Computed values

According to DFT (r2SCAN), LaCu3Ga2 (Cmmm, orthorhombic) has an absorption of a small sphere in water (400 to 700 nm) of 19 μm²/μm³ and an absorption of a small sphere in water (700 to 1350 nm) of 5.5 μm²/μm³.
According to DFT (r2SCAN), Nb2Ni2In (P42/mnm, tetragonal) has an absorption of a small sphere in water (400 to 700 nm) of 11 μm²/μm³ and an absorption of a small sphere in water (700 to 1350 nm) of 3.7 μm²/μm³.